Simulation summary

formula & symmetry & case & theory & remark & result & experimental value \\
\hline
Ba3HfNb2O9 & P-3m1, trigonal & - & GGA-PBEsol & - & density of states within about 0.4 eV of the Fermi level 0.233 states/eV per atom & - \\
Au4InSbSn2 & Pmm2, orthorhombic & - & r2SCAN+rVV10 & - & density of states within about 0.2 eV of the Fermi level 0.388 states/eV per atom & - \\
BO4W & I-4, tetragonal & - & PET-OMat-S (machine-learned potential) & doubtful: it relaxed to a cell whose proportions differ from the given one's by over 8%; without LO-TO splitting & highest zone-center phonon 1008 cm⁻¹ & - \\
Co5CuAl4 & P4/mmm & at 2.5 GPa & r²SCAN & - & volume 11.1 Å³ per atom & - \\
NbIrCo & P63/mmc & - & HSE12 & - & lowest optical phonon at the zone centre (negative if imaginary) 114.0 cm⁻¹ & - \\
BaPb2Te3 & P-3m1 & - & PET-OMAD-S (machine-learned potential) & without LO-TO splitting & highest zone-center phonon 120 cm⁻¹ & - \\
Nb4W5Ta & P4/mmm & - & PET-OMat-S (machine-learned potential) & without LO-TO splitting & highest zone-center phonon 245 cm⁻¹ & - \\
Er2SbSe & R-3m, rhombohedral & - & GGA-PBEsol & - & magnetic moment 1.25 μB per atom & - \\
CoGeOs2 & F-43m, cubic & - & WC & - & density of states within about 0.2 eV of the Fermi level 1.290 states/eV per atom; mean Fermi velocity 2.420 10⁵ m/s; spin polarisation near the Fermi level -33.12 %; largest spin moment on one atom 1.309 μB & - \\
YInRu2O7 & Imma & - & GGA-PBEsol & not the ground state; doubtful & volume 11.4 Å³ per atom & - \\
AlCaIrTi & P4/nmm, tetragonal & - & GGA-PBEsol & - & volume 17.0 Å³ per atom & - \\
BrCl3O2Ru2 & C2, monoclinic & - & rev-vdW-DF2 & - & calculated band gap 0.00 eV & - \\
Cr3Ni2 & P4/mmm, tetragonal & - & GGA-PBEsol & doubtful & magnetic moment 1.01 μB per atom & - \\
Mn4O9P2 & Pnma, orthorhombic & - & MACE-MPA-0 (machine-learned potential) & - & lowest optical phonon at the zone centre (negative if imaginary) 45.18 cm⁻¹ & - \\
C8H8N2O2 & C2/c, monoclinic & at 4.5 gigapascals & GW (G0W0@PBE) & - & calculated smallest direct gap 3.889 eV & - \\
GeSi4Sn3 & P3m1, trigonal & +1.6% equibiaxial strain in (0001), other strain components zero & r2SCAN+D3(BJ) & - & density of states within about 0.2 eV of the Fermi level 0.024 states/eV per atom; energy relative to the unstrained cell 6.547 meV/atom; mean in-plane stress, positive in tension 2.480 GPa & - \\
A15 AuTa3 & - & uniaxial [110] strain of -2.4% & TASK & - & density of states within about 0.2 eV of the Fermi level 1.190 states/eV per atom & - \\
Al5Co4Mo & P4/mmm, tetragonal & - & AM05 & - & density of states within about 0.2 eV of the Fermi level 0.656 states/eV per atom & - \\
Al2BN4Sc & R3m, rhombohedral & - & HSE & - & calculated smallest direct gap 4.299 eV; hole mass (harmonic mean over directions) 0.683 m_e & - \\
BrIrTe & R3m, rhombohedral & - & rVV10 & - & formation energy -0.33 eV per atom & - \\
HfMo5 & Cmmm & - & HSE & - & elastic Debye temperature 412.9 K & - \\
Co7In & Fm-3m & - & MACE-MPA-0 (machine-learned potential) & - & volume 12.2 Å³ per atom & - \\
HgSe3Te3Zn5 & P3m1, trigonal & sheared by +6.75% between the [11-20] and [1-100] axes & B3LYP & - & calculated smallest direct gap 1.258 eV & - \\
B2HfNb & Amm2, orthorhombic & - & PBEsol+DMFT & - & largest lasting moment of a d shell in the paramagnet 0.076 μB; largest instantaneous moment of a d shell 1.693 μB & - \\
Ga2S2Te & I41md, tetragonal & +1% strain along [100], no Poisson relaxation & HSE & doubtful & electron effective mass 0.43 electron masses & - \\
CN2Sn & P63/mmc, hexagonal & - & SevenNet-l3i5 (machine-learned potential) & - & volume 16.8 Å³ per atom & - \\
HfNbSTe3 & P3m1, trigonal & - & r2SCAN+rVV10 & - & density 7.113 g/cm³; mean distance to the nearest neighbour 2.736 Å; lattice constant a 3.743 Å; lattice constant c 13.21 Å; mean distance from the Hf site to its 6 nearest neighbours 2.843 Å & - \\
Rh5SbSc & P4/mmm, tetragonal & - & PET-MAD-S 1.6 (machine-learned potential) & - & lowest optical phonon at the zone centre (negative if imaginary) 89.54 cm⁻¹ & - \\
silicon monoselenide & F-43m, cubic & - & RPA@r2SCAN & - & formation energy 0.56 eV per atom & - \\
tin dioxide & Fd-3m, cubic & sheared by +3% between the [110] and [001] axes & GLLB-SC & - & calculated smallest direct gap 4.385 eV & SnO2 (P42/mnm): band gap = 3.5 eV (n-type electrode) \\
LiCaLuF6 & P3 & +1.6% uniaxial strain along [1-100], other dimensions held & r²SCAN & doubtful: the differences between the cells may be largely numerical noise or rounding & electron effective mass 0.58 electron masses & - \\
PbSeTeZn & P3m1, trigonal & - & SevenNet-l3i5 (machine-learned potential) & - & formation energy -0.43 eV per atom & - \\